With r2SCAN, we obtain for substitutional tantalum on the gallium site in cubic GaP (charge-neutral, N↑ − N↓ = 2) an off-center displacement of Ta of 0.00 Å.
Calculations on Ta on B's site in BN (F-43m) (charge +2) with r2SCAN yield an off-center displacement of Ta of 0.01 Å.
Calculations on Ta on Si's site in zinc-blende GeSi (F-43m) (ordered model, charge +1, Ta relaxed off the site, like an interstitial beside a vacancy) with r2SCAN yield an off-center displacement of Ta of 2.17 Å.
Calculations on substitutional tantalum on the indium site in ZnInGaO$_4$ (R3m, #160) (ordered approximant, net defect charge +2 e) with r2SCAN yield an off-center displacement of Ta of 0.08 Å.